According to DFT-r2SCAN, an O atom (bonded to 2 Ga and 1 Zn; 3.57 Å from the defect) at interstitial H (charge +1; as a hydroxyl; nearest metals Zn at 2.4 Å, Zn at 2.5 Å, Ga at 2.6 Å, Zn at 2.7 Å and Ga at 3.0 Å) in amorphous Ga-Zn-O with Ga:Zn = 2:1 (remark: not checked against measurements; a learned potential made the glass; includes a lasting rearrangement of the glass; without the cell's charged background, about 0.2 eV higher per unit of positive charge; with the core hole its sign may differ) has an initial-state ΔBE(O 1s) vs. the O mean in the defect-free film of -0.16 eV and an initial-state O 1s core-level binding energy shift relative to the same atom in the defect-free structure of 0.04 eV.

At the DFT-r2SCAN level, an O atom (bonded to 3 Ga and 1 Zn; to 3 Ga without the defect; 2.90 Å from the defect) at an O vacancy holding one H (charge +1; as H on metal; the missing O was bonded to 1 Ga and 2 Zn; nearest metals Ga at 1.7 Å, Zn at 2.0 Å, Zn at 2.1 Å, Ga at 3.0 Å and Zn at 3.4 Å) in amorphous Ga-Zn-O with Ga:Zn = 1:2 (remark: not checked against measurements; a learned potential made the glass; without the cell's charged background, about 0.2 eV higher per unit of positive charge; with the core hole its sign may differ) shows an initial-state ΔBE(O 1s) vs. the O mean in the defect-free film of 0.77 eV and an initial-state O 1s core-level binding energy shift relative to the same atom in the defect-free structure of 0.43 eV.

According to DFT-r2SCAN, an O atom (bonded to 2 In and 2 Zn; 2.95 Å from the defect) at an O vacancy holding one H (charge +1; as H on metal; the missing O was bonded to 2 In and 2 Zn; nearest metals Zn at 2.0 Å, Zn at 2.0 Å, In at 2.2 Å, In at 2.9 Å and Zn at 3.2 Å) in amorphous In-Zn-O with In:Zn = 1:5 (remark: not checked against measurements; a learned potential made the glass; without the cell's charged background, about 0.2 eV higher per unit of positive charge; with the core hole its sign may differ) has an initial-state ΔBE(O 1s) vs. the O mean in the defect-free film of 0.16 eV and an initial-state O 1s core-level binding energy shift relative to the same atom in the defect-free structure of 0.20 eV.

According to DFT-r2SCAN, an O atom (bonded to 2 In and 2 Zn; 3.48 Å from the defect) at an O vacancy (charge +2; the missing O was bonded to 2 In and 2 Zn; nearest metals In at 2.4 Å, In at 2.5 Å, Zn at 2.5 Å, Zn at 2.9 Å and Zn at 2.9 Å) in amorphous In-Zn-O with In:Zn = 1:3 (remark: not checked against measurements; a learned potential made the glass; without the cell's charged background, about 0.2 eV higher per unit of positive charge; with the core hole its sign may differ) has an initial-state ΔBE(O 1s) vs. the O mean in the defect-free film of 0.12 eV and an initial-state O 1s core-level binding energy shift relative to the same atom in the defect-free structure of -0.32 eV.

According to DFT-r2SCAN, an O atom (bonded to 1 In and 3 Zn; 3.06 Å from the defect) at an O vacancy (charge +2; the missing O was bonded to 2 In and 2 Zn; nearest metals In at 2.4 Å, Zn at 2.5 Å, Zn at 2.7 Å, In at 2.8 Å and Zn at 2.9 Å) in amorphous In-Zn-O with In:Zn = 1:2 (remark: not checked against measurements; a learned potential made the glass; includes a lasting rearrangement of the glass; without the cell's charged background, about 0.2 eV higher per unit of positive charge; with the core hole its sign may differ) has an initial-state ΔBE(O 1s) vs. the O mean in the defect-free film of 0.31 eV and an initial-state O 1s core-level binding energy shift relative to the same atom in the defect-free structure of 0.14 eV.

According to DFT-r2SCAN, an O atom (bonded to 2 In and 2 Zn; 3.63 Å from the defect) at an O vacancy holding two H (charge +2; as one H on metal and a hydroxyl; the missing O was bonded to 2 In and 2 Zn; nearest metals In at 2.1 Å, In at 2.2 Å, Zn at 2.6 Å, Zn at 3.1 Å and Zn at 3.2 Å) in amorphous In-Ga-Zn oxide (In:Ga:Zn = 2:1:3) (remark: not checked against measurements; a learned potential made the glass; without the cell's charged background, about 0.2 eV higher per unit of positive charge; with the core hole its sign may differ) has an initial-state ΔBE(O 1s) vs. the O mean in the defect-free film of 0.01 eV and an initial-state O 1s core-level binding energy shift relative to the same atom in the defect-free structure of 0.05 eV.

At the DFT-r2SCAN level, an O atom (bonded to 2 In and 2 Zn; 2.52 Å from the defect) at interstitial H (charge -1; as H on metal; nearest metals In at 1.8 Å, In at 2.1 Å, In at 2.4 Å, Zn at 3.0 Å and Zn at 3.1 Å) in amorphous In-Zn-O with In:Zn = 2:1 (remark: not checked against measurements; a learned potential made the glass; usually not the lowest form at this charge; without the cell's charged background, about 0.2 eV higher per unit of positive charge; with the core hole its sign may differ) shows an initial-state ΔBE(O 1s) vs. the O mean in the defect-free film of -0.13 eV and an initial-state O 1s core-level binding energy shift relative to the same atom in the defect-free structure of -0.19 eV.

According to DFT-r2SCAN, an O atom (bonded to 2 In, 1 Ga and 1 Zn; 3.95 Å from the defect) at interstitial H (charge +1; as a hydroxyl; nearest metals In at 2.6 Å, In at 2.7 Å, In at 2.7 Å, In at 3.0 Å and In at 3.1 Å) in a-In–Ga–Zn–O with cation ratio In:Ga:Zn = 4:1:1 (remark: not checked against measurements; a learned potential made the glass; without the cell's charged background, about 0.2 eV higher per unit of positive charge; with the core hole its sign may differ) has an initial-state ΔBE(O 1s) vs. the O mean in the defect-free film of 0.14 eV and an initial-state O 1s core-level binding energy shift relative to the same atom in the defect-free structure of 0.18 eV.

According to DFT-r2SCAN, an O atom (bonded to 3 Ga; 3.43 Å from the defect) at an O vacancy with one H 4.1 Å away (charge +1; as H on metal; the missing O was bonded to 3 Ga; the metals nearest to the vacant site are Ga at 2.2 Å, Ga at 2.6 Å, Ga at 2.9 Å, Ga at 3.1 Å and Ga at 3.1 Å) in amorphous In-Ga oxide (In:Ga = 1:5) (remark: not checked against measurements; a learned potential made the glass; without the cell's charged background, about 0.2 eV higher per unit of positive charge; with the core hole its sign may differ) has an initial-state ΔBE(O 1s) vs. the O mean in the defect-free film of 0.07 eV and an initial-state O 1s core-level binding energy shift relative to the same atom in the defect-free structure of 0.13 eV.

According to DFT-r2SCAN, an O atom (bonded to 1 In and 3 Zn; 3.04 Å from the defect) at interstitial H (charge -1; as a hydroxyl; nearest metals In at 2.2 Å, Zn at 2.3 Å, Zn at 2.3 Å, Zn at 2.5 Å and Zn at 2.8 Å) in amorphous In-Zn-O with In:Zn = 1:1 (remark: not checked against measurements; a learned potential made the glass; it may ionize in a larger cell; metals trap two of the electrons, and in HSE06 such forms are almost never as stable as charge +1; without the cell's charged background, about 0.2 eV higher per unit of positive charge; with the core hole its sign may differ) has an initial-state ΔBE(O 1s) vs. the O mean in the defect-free film of -0.18 eV and an initial-state O 1s core-level binding energy shift relative to the same atom in the defect-free structure of -0.09 eV.

According to DFT-r2SCAN, an O atom (bonded to 1 In and 2 Ga; 3.10 Å from the defect) at an O vacancy (charge +2; the missing O was bonded to 2 Ga and 1 Zn; nearest metals Zn at 2.0 Å, Ga at 2.3 Å, Ga at 2.6 Å, In at 3.0 Å and Ga at 3.7 Å) in a-In–Ga–Zn–O with cation ratio In:Ga:Zn = 1:4:1 (remark: not checked against measurements; a learned potential made the glass; includes a lasting rearrangement of the glass; without the cell's charged background, about 0.2 eV higher per unit of positive charge; with the core hole its sign may differ) has an initial-state ΔBE(O 1s) vs. the O mean in the defect-free film of 0.16 eV and an initial-state O 1s core-level binding energy shift relative to the same atom in the defect-free structure of 0.20 eV.

According to DFT-r2SCAN, an O atom (bonded to 2 In and 1 Ga; 3.57 Å from the defect) at interstitial H (charge -1; as H on metal; nearest metals Ga at 1.6 Å, Ga at 2.9 Å, In at 3.0 Å, Zn at 3.5 Å and Ga at 3.5 Å) in a-In–Ga–Zn–O with cation ratio In:Ga:Zn = 3:2:1 (remark: not checked against measurements; a learned potential made the glass; usually not the lowest form at this charge; without the cell's charged background, about 0.2 eV higher per unit of positive charge; with the core hole its sign may differ) has an initial-state ΔBE(O 1s) vs. the O mean in the defect-free film of -0.21 eV and an initial-state O 1s core-level binding energy shift relative to the same atom in the defect-free structure of -0.10 eV.